- gaseous IrOI⁺, doublet, cation of: iodooxoiridium: r²SCAN-D4//ωB97X-D3(BJ) (remark: a ground state's spin is unsure) ΔE_elec (quartet − doublet) 0.10 eV
- gaseous MoOCl(OMe)⁻, doublet, anion of: chloro(methoxo)oxomolybdenum: ωB97M-V//ωB97X-D3(BJ) ΔE_elec (quartet − doublet) 0.33 eV
- gaseous RuF3(NH2)⁺, doublet, cation of: amidotrifluororuthenium: B2GP-PLYP-D3(BJ)//ωB97X-D3(BJ) ΔE_elec (quartet − doublet) 0.86 eV
- gaseous RuCpMe⁻, doublet, anion of: (cyclopentadienyl)(methyl)ruthenium: B2GP-PLYP-D3(BJ)//ωB97X-D3(BJ) (remark: a ground state's spin is unsure; spin-contaminated) ΔE_elec (quartet − doublet) 0.20 eV
- gaseous Zr(NEtMe), name: (ethylmethylamido)zirconium: B2GP-PLYP-D3(BJ)//ωB97X-D3(BJ) (remark: a ground state's spin is unsure) ΔE_elec (quartet − doublet) 0.30 eV
- gaseous Mo(cod)⁻, doublet, anion of: (1,5-cyclooctadiene)molybdenum: r²SCAN-D4//ωB97X-D3(BJ) (remark: a ground state's spin is unsure) ΔE_elec (quartet − doublet) 0.00 eV
- gaseous IrF2(OH)⁺, doublet, cation of: difluoro(hydroxo)iridium: B2GP-PLYP-D3(BJ)//ωB97X-D3(BJ) ΔE_elec (quartet − doublet) 0.37 eV
- gaseous MnI(CO)3⁻, doublet, anion of: tricarbonyliodomanganese: ωB97M-V//ωB97X-D3(BJ) ΔE_elec (quartet − doublet) 0.20 eV